{"formula": "dissociative (e,2e) reaction of gas-phase SrCl leading to Cl⁺ and atomic Sr", "xc": "B2GP-PLYP-D3(BJ)//ωB97X-D3(BJ)", "remark": "not checked against measurements", "thermodynamic threshold energy at 0 K [eV]": 17.16}
{"formula": "reaction Ni(iPr-dad)2* → Ni(CH3CH(CH3)NCHCHNC(CH3)CH3)(iPr-dad)* + H* on Al/Ni-terminated NiAl(110)", "case": "iPr-dad: 1,4-diisopropyl-1,4-diazabutadiene", "xc": "RPBE//rev-vdW-DF2", "E_TS − E(gas-phase reactant) [eV]": 1.44}
{"formula": "GaN(0001) surface precovered with 3/4 ML OH and 1/4 ML H₂O atop Ga, with 7.6 HF per nm² then adsorbed", "case": "removal of one surface atom as GaF3(g), A = 1.05 nm² per surface cell", "xc": "HSE06//r²SCAN+rVV10", "remark": "not checked against measurements; a rebuilt layer, which a real surface needn't reach; an upper bound; the polar slab has an unscreened field; the starting surface has a lower form", "E_rem, lowest value among the sites found, any ligands sourced from the surface [eV]": 2.78}
{"formula": "MoP", "sg": "P6̄m2", "case": "free-standing (101̄0) slab, 1.12 nm thick,, P-terminated upper face, dissimilar lower face, 8 atomic layers", "xc": "RPBE on rescaled r²SCAN geometries", "remark": "not checked against measurements", "E − E_bulk per atom at 0 K [eV/atom]": 0.314, "effective surface energy γ_eff at 0 K (excess energy per nominal area) [J m⁻²]": 1.93}
{"formula": "W", "sg": "Im-3m", "case": "Ru on W's site next to a vacancy of W, in the lowest form on its migration path", "xc": "RPBE", "remark": "the same calculation in PBEsol missed its lab check", "P_min, lowest principal value of the elastic dipole tensor P_ij (P > 0 for expansion) [eV]": -14.1, "intermediate eigenvalue of the elastic dipole tensor (positive for lattice expansion) [eV]": -13.5, "maximum eigenvalue of the elastic dipole tensor P_ij (positive = expansive) [eV]": -13.5}
{"formula": "cubic In₂O₃", "case": "Cr_In, on In bonded to 6 O at 2.19 Å on average, magnetization 2 μB per cell at charge +1 and 3 μB per cell at charge 0, not the lowest-energy form at charge 0", "xc": "r2SCAN meta-GGA", "remark": "such energies were too low in their lab check", "vertical optical transition energy for electron ionization at q = 0 [eV]": 1.28}
{"formula": "H-covered 4H-SiC(0001) with bilayer steps, apart from the reacting sites", "case": "reaction SiHCl3(g) → SiCl3* + H* (dissociative adsorption) at two neighbouring atoms of a step's edge (bare C and bare C), lateral cell area of 2.62 nm²", "xc": "RPBE//r²SCAN+rVV10", "remark": "not checked against measurements", "ΔE_ads before reaction (negative if bound) [eV]": 0.21, "energy of reaction, from isolated reactants to product [eV]": -2.21}
{"formula": "InGaZnO₄ in the amorphous phase", "case": "Zn atom (bonded to 5 O; to 4 O without the defect; 2.60 Å from the defect) at an O vacancy holding one H (charge +1; as H on metal; the missing O was bonded to 1 In, 1 Ga and 2 Zn; nearest metals Ga at 1.9 Å, In at 2.3 Å, Zn at 2.6 Å, Zn at 3.1 Å and In at 3.6 Å)", "xc": "r2SCAN meta-GGA", "remark": "not checked against measurements; a learned potential made the glass; includes a lasting rearrangement of the glass; without the cell's charged background, about 0.2 eV higher per unit of positive charge; with the core hole its sign may differ", "initial-state Zn 1s core-level shift (CLS) from the mean Zn binding energy in the defect-free film [eV]": -0.04, "initial-state contribution to the Zn 1s binding energy shift, referenced to the same atom with no defect present [eV]": -0.28}
{"formula": "dissociation of adsorbed CH₃OH into CH₂OH* and H* on Al-terminated θ-CuAl₂(001)", "xc": "harmonic transition-state theory on rev-vdW-DF2", "remark": "this method missed its lab check on barriers", "log10 k_f(200 °C) in s⁻¹": -3.0, "log10 k_f(300 °C) in s⁻¹": -0.3, "log10 k_f(400 °C) in s⁻¹": 1.5, "log10 k_b (s⁻¹ per site, unit coverages) at 300 °C": 1.9, "log10 of the reaction probability per incident gas molecule at 300 °C": -10.0}
{"formula": "hydrogenated a-SiCN containing 39 atom % H (Si₃₆N₂₂C₂₈H₅₄ supercell)", "case": "reaction Si-C + H2O → Si-OH + H-C of one molecule with one Si-C bond, min. found across such bonds", "xc": "r²SCAN on r²SCAN+rVV10 geometries", "remark": "the same calculation in r2SCAN+rVV10 missed its lab check on reaction energies; the glass is a bond-switching model", "reaction energy ΔE referenced to the isolated molecule and the bare glass, negative if favorable [eV]": -2.01}
{"formula": "the gas-phase dissociation Ga(GeH3)Cl2⁻ → Ga(GeH3)Cl + Cl⁻", "xc": "ωB97M-V//ωB97X-D3(BJ)", "remark": "not checked against measurements", "dissociation energy at 0 K [eV]": 2.17}
{"formula": "CFCO adsorbed on Cu(111)", "xc": "rev-vdW-DF2", "net Bader charge of the adsorbate [e]": -0.82, "adsorption-induced work function shift Δφ for a surface area of 0.9 nm² per adsorbate [eV]": 0.60, "highest harmonic vibrational frequency of the adsorbate [1/cm]": 1577}
{"formula": "ZrO₂:Ce (Pca2₁, Ce on 6.25% of cation sites)", "case": "Zr₃₀Ce₂O₆₄ SQS (one configuration), (001) film, in-plane strain +1% biaxial, single domain, long axis labelled 1, polarization axis labelled 3 with its sense taken from the fluorite parent", "xc": "r²SCAN+rVV10", "remark": "not checked against measurements", "elastic constant C44 [GPa]": 83, "elastic constant C55 [GPa]": 76, "elastic constant C66 [GPa]": 108}
{"formula": "Al₃Sc", "case": "close-packed B-type step (triangular microfacet) on the (111) surface, L12 structure, unreconstructed, one layer high, from the vicinal (221) surface with terraces 8.3 Å wide, second lowest-energy edge termination in PBEsol at midway chemical potentials, whose least coordinated atom is Al with 7 neighbours, with 0.33 fewer Sc atoms per period than the crystal and its terraces would have, for the Al atom with 11 neighbours within 3.46 Å", "xc": "GGA-PBEsol", "displacement u_⊥ from the bulk lattice site (normal to the vicinal plane, positive outwards) [Å]": 0.20, "mean signed deviation of bond lengths from their bulk values [%]": 0.4}
{"formula": "reaction 3 Ir(EtCp)(cod)(g) + 5 SiH2Cl2(g) → Ir3Si5(s) + 3 cyclo[C(CHCH3)CHCHCHCH](g) + 3 CHCCCH(g) + 6 C2H2(g) + 21/2 H2(g) + 10 HCl(g)", "case": "cod: 1,5-cyclooctadiene", "xc": "ωB97M(2) with measured sublimation enthalpies and rev-vdW-DF2's formation energy of the solid", "remark": "the same calculation in ωB97M-V missed its lab check", "298 K reaction enthalpy [eV]": 35.04}
{"formula": "theta-Al₂O₃", "case": "N_O–F_O pair, ground-state structure at each charge state q", "xc": "HSE06 hybrid DFT", "remark": "not checked against measurements", "defect relaxation volume for q = 0 [Å³]": 4.3, "slope of the defect formation energy versus biaxial strain in the (001) plane (tensile positive) for charge state 0 [meV/%]": -97, "strain derivative of the defect formation energy under uniaxial tension along [100], charge state 0 [meV/%]": -24}